| Crystal | System | Method | Remark | Relative energy of the upright or heaped isomer with respect to the flat-lying isomer [eV] |
|---|---|---|---|---|
| Sn_6 on clean Ge(100)-p(2×2) with buckled dimers | unreacted adsorbed state | r2SCAN+rVV10 | this method missed its lab check; may include a change of the surface itself; a larger cell may hold a lower, longer shape; rests on an intact structure that is metastable against reacting with the surface; the flat form isn't level | 0.43 |
| a 6-atom Rh cluster on bare monoclinic WO3(001) | unreacted with the surface | HSE06+D3(BJ)//r2SCAN+rVV10 | the same calculation in r2SCAN+rVV10 missed its lab check; may include a change of the surface itself; the program warned about an electronic state; the flat form isn't level | -2.30 |
| Zn_4 cluster on the clean TaC(100) surface | unreacted adsorbed state | RPBE | the same calculation in r2SCAN+rVV10 missed its lab check | 0.31 |
| 5-atom indium cluster on the (111) surface of platinum | unreacted adsorbed state | RPBE | the same calculation in r2SCAN+rVV10 missed its lab check; a larger cell may hold a lower, longer shape; the heaped form may be barely stable, or a saddle | 1.07 |
| Zn_4 cluster on the clean InP(110) surface | unreacted adsorbed state | rev-vdW-DF2 | the same calculation in r2SCAN+rVV10 missed its lab check; the heaped form may be barely stable, or a saddle; the flat form isn't level | 0.53 |
| Ni_3 on clean rutile TiO₂(110) | unreacted adsorbed state | r2SCAN+rVV10 | this method missed its lab check; depends on the slab's thickness | 0.21 |